gaseous ReF2, name: rhenium difluoride by ωB97X-D3(BJ) => Re-F distance (center to ligand) 1.925 Å, F-Re-F angle 180 degrees
gaseous ReF3 by PBE0-D3(BJ) => Re-F distance (centre to ligand) 1.811 Å, intrinsic atomic orbital charge on the central Re 1.31 e, Bader charge on the central Re 1.81 e